First-principles data

With DD-PBE0 on HSE06 geometries, we obtain for interstitial technetium in Si (charge -1, spin 1, about Td symmetry, nucleus: Si with 4 Si at 2.35 to 2.36 Å, 4.49 Å from the atom with the most spin, mean of 12 alike) (remark: sensitive to the k-mesh) an integrated spin magnetization in the atom's Voronoi volume of 0.011 electrons.